Calculated properties

According to r2SCAN meta-GGA, an O atom (bonded to 3 In and 1 Zn; 3.11 Å from the defect) at interstitial H (charge -1; as a hydroxyl; nearest metals Zn at 2.3 Å, Zn at 2.6 Å, In at 2.9 Å, In at 3.0 Å and In at 3.3 Å) in reduced-density amorphous InGaZnO4 (ρ = 5.24 g cm⁻³) (remark: such values missed their lab check; a learned potential made the glass; metals trap two of the electrons, and in HSE06 such forms are almost never as stable as charge +1) has a nuclear quadrupole coupling constant C_Q of ¹⁷O of -1.15 MHz and a quadrupolar asymmetry parameter ηQ of 0.65.